First-principles data

Task: estimate the r2SCAN on HSE06 geometries result for Fe at the Si position (Fe_Si) in disilicon dinitride oxide (space group Cmc2_1, No. 36) (charge 0, spin 2, about C1 symmetry, nucleus: O with 1 Si at 1.62 Å and 1 Fe at 1.77 Å, 1.77 Å from the atom with the most spin).
Answer: e²qQ/h for ¹⁷O -4.18 MHz and site spin magnetisation (Voronoi-cell integration) 0.147 electrons

Q: What does LAK on r2SCAN geometries give for an O atom (bonded to 1 In, 1 Ga and 1 Zn; to 2 In and 1 Zn without the defect; 1.66 Å from the defect) at an O vacancy (charge +2; the missing O was bonded to 1 In, 1 Ga and 1 Zn; nearest metals Ga at 2.1 Å, In at 2.4 Å, Zn at 2.4 Å, Zn at 2.8 Å and In at 3.2 Å) in low-density amorphous structure of InGaZnO4 at 5.24 grams per cubic centimetre (remark: such values missed their lab check; a learned potential made the glass)?
A: The ¹⁷O C_Q is 4.15 MHz.

Task: estimate the rev-vdW-DF2//r2SCAN+rVV10 result for the reaction [C6H14Si]H* + RuO4 → [C6H14Si]ORuO2(OH)* at a full inhibitor layer of butyl(dimethylamino)dimethylsilane (bound by SiMe2(nBu)(NMe2) + H* → SiC6H15* + C2H7N; 0.7 per nm²) on methylated amorphous SiO2 with 2.8 Si-CH3/nm² and 1.4 OH/nm² (model of SiOCH) (1.45 nm² cell) (remark: not checked against measurements; one patch of a glass that a learned potential made; the slab may have a lower form).
Answer: apparent barrier (transition state vs. separated reactants) 0.61 eV, ETS − EIS, with the adsorbed state as initial state (IS) 0.96 eV and ΔE, separated reactants → adsorbed products -1.00 eV

Task: estimate the r2SCAN+rVV10 result for the etch step (*Ge)2(*SiH)Ge(OH) + H2O(g) → (*Ge)2Ge(OH)2 + *SiH2 (H2O breaking the Ge-Si dimer bond) on Si0.5Ge0.5(100)-(2×1), with one H on each dimer atom (1.22 nm² cell) (remark: one random arrangement of the alloy).
Answer: r(Ge–O) for the newly formed bond, product 1.79 angstrom and r(Si–H) for the newly formed bond, product 1.48 angstrom

Task: estimate the PBE0-D3(BJ)/SMD//B3LYP-D4 with no outer waters result for the aqueous conversion of [FeF3(H2O)2]⁻ (trigonal bipyramidal, quintet) to [FeF3(H2O)3]⁻ (octahedral, quintet) (balanced by liquid water) (remark: not checked against measurements).
Answer: ΔG° at 25 °C 21.7 kJ/mol

Q: What does r2SCAN on r2SCAN+rVV10 geometries give for a free-standing (001) slab of polar orthorhombic (Pca21) HfO2 with 6 cation layers (polar axis c, 1×2 cell, with 2 × (OH⁻ added on the positive face and H⁺ added on the negative face), doped with 1 Ca for Hf and 1 O vacancy per 52 Å² cell, dopants in the outermost cation layer at the polarization's positive face) (remark: not checked against measurements)?
A: The solution energy (taking up rock-salt CaO and giving off monoclinic HfO2) is -0.600 eV per Ca.

Task: estimate the r2SCAN+SOC result for D019 Ir3Mo (remark: not checked against measurements).
Answer: total Fermi surface area, summed over both spins 31.2 Å⁻², Fermi velocity averaged over the Fermi surface 5.28 ×10⁵ m/s and DOS at EF 0.573 states/(eV atom)

Task: estimate the RPBE//rev-vdW-DF2 result for SiH3CH2CHCH2 adsorbed on Si-terminated IrSi(011) (axes b < a < c) (remark: the same calculation in rev-vdW-DF2 missed its lab check; a pose with a barely broken bond is lower; some starts fell apart, so it may be short-lived).
Answer: Ead (negative = bound) -0.18 eV and ΔE_form with CH4, SiH4 and H2 gases as the energy reference 3.20 eV